Computed values

1. perovskite BaZrO3 with 1 Bi for Ba and 1 Li for Ba in 8 formula units, lowest arrangement found, stress-free, space group P4mm, pseudocubic axes a ≤ b ≤ c: PBEsol on r2SCAN+rVV10 geometries (remark: not checked against measurements) average Born effective charge of Ba along the a axis 2.80 e, mean Ba BEC along b 2.80 e, average Born effective charge of Ba along the c axis 2.61 e, average Born effective charge of Bi along the a axis 4.24 e, mean Bi BEC along b 4.24 e, average Born effective charge of Bi along the c axis 2.97 e
2. BaTiO₃ (perovskite, 8 f.u.) with 1 La-for-Ba and 1 Li-for-Ba substitutions, lowest-energy configuration found, zero stress, space group P4mm, pseudocubic axes with a ≤ b ≤ c: PBEsol on r2SCAN+rVV10 geometries (remark: not checked against measurements) average Born effective charge of Ba along the a axis 2.75 e, mean Ba BEC along b 2.75 e, average Born effective charge of Ba along the c axis 2.86 e, average Born effective charge of Li along the a axis 1.14 e, mean Li BEC along b 1.14 e, average Born effective charge of Li along the c axis 1.08 e